Simulation summary

crystal & symmetry & case & functional & remark & work function φ [eV] & experiment \\
\hline
W2MoSi6 & C2/m & (100) surface, 11.8 Å film & rev-vdW-DF2 & - & 4.99 & - \\
HfCoNiSi2 & I-4m2 & (100) surface, 5.6 Å film & GGA-PBE & - & 4.57 & - \\
Mo & - & (001) thin film, roughly 11 angstroms thick & GGA-PBEsol & - & 4.02 & - \\
(11-20) WTaC surface & P3m1, no. 156 & 7.7 Å thin film & GGA-PBE & - & 3.93 & - \\
(11-20) MoNb2TiN4 surface & P-6m2, no. 187 & 4.4 Å thin film & GGA-PBEsol & - & 3.46 & - \\
(11-20) Si2CGe surface & R3m, no. 160 & 8.4 Å thin film & GGA-PBEsol & - & 4.44 & - \\
W3Mo2Si10 & Fmmm & (010) surface, 7.8 Å film & GGA-PBEsol & - & 4.51 & - \\
In2ZnS4 & - & Al_Zn in a sheet, 1 of 4 replaced & GGA-PBEsol & doubtful & 5.50 & - \\
(11-20) HfTiCN surface & R3m, no. 160 & 4.7 Å thin film & GGA-PBEsol & - & 3.56 & - \\
PdNiSi2 & P21/m & (001) surface, 5.9 Å film & GGA-PBE & - & 4.57 & - \\
(010) NbTiO4 surface & Cmmm, no. 65 & 13.4 Å thin film & LDA & - & 4.53 & - \\
MoW2Nb2S10 & - & As_S (site 4 of 5) in a sheet, 1 of 20 replaced & LDA & - & 6.07 & - \\
(100) PbMgO2 surface & P4/nmm, no. 129 & 4.8 Å thin film & vdW-DF-cx & - & 4.27 & - \\
(100) Ni4WHf surface & C2/m, no. 12 & 7.8 Å thin film & GGA-PBE & - & 4.25 & - \\
(11-20) LaSr surface & P-6m2, no. 187 & 3.9 Å thin film & GGA-PBEsol & - & 2.65 & - \\
(10-10) ZrHf2C3 surface & P-3m1, no. 164 & 11.4 Å thin film & GGA-PBE & - & 3.82 & - \\
TiMgSnTe4 & - & V_Ti^{0} in a sheet, cell size N_atoms = 28 & GGA-PBE & doubtful & 5.04 & - \\
(001) alpha-SrSi2 surface & - & 8.1 Å thin film & GGA-PBE & - & 3.58 & - \\
(010) Al8YK surface & C2/m, no. 12 & 6.4 Å thin film & LDA & - & 4.04 & - \\
(010) Sn8AuPd surface & C222, no. 21 & 11.6 Å thin film & GGA-PBEsol & - & 4.09 & - \\
(11-20) SnPb2Se3 surface & P-3m1, no. 164 & 6.4 Å thin film & r²SCAN & - & 4.05 & - \\
HfC & - & (001) thin film, roughly 12 angstroms thick & GGA-PBEsol & - & 4.27 & - \\
(001) α-HgNa surface & - & 5.3 Å thin film & GGA-PBE & - & 2.75 & - \\
MnP-type CrP & Pnma & (001) surface, 8.8 Å film & LDA & doubtful & 4.96 & - \\
(11-20) WC-type TaC surface & - & 6.0 Å thin film & GGA-PBE & - & 4.04 & TaC (Fm-3m): work function = 3.8 eV \\
ScIn3 & - & (111) film, about 13 Å thick & GGA-PBE & - & 4.03 & - \\
BN & - & (110) thin film, thickness of about 8 Å, with substitution of the outermost B by In & HSE06 & doubtful: this k-mesh is coarse for a metal & 4.03 & - \\
TaN & - & (10-10) thin film, thickness of about 8 Å, with substitution of the outermost Ta by Hf & WC & - & 3.87 & - \\
(001) B-phase VO2 surface & - & 12.3 Å thin film & GGA-PBE & - & 4.74 & VO2 (P21/c): work function = 4.81 eV \\
(001) Sn4Ni3 surface & C2/m, no. 12 & 15.3 Å thin film & PW91 & - & 4.34 & - \\
ZrHf2Se3Te3 & - & two-dimensional crystal & GGA-PBEsol & - & 4.96 & - \\
Nb & - & (110) thin film, roughly 9 angstroms thick & GGA-PBE & - & 4.51 & - \\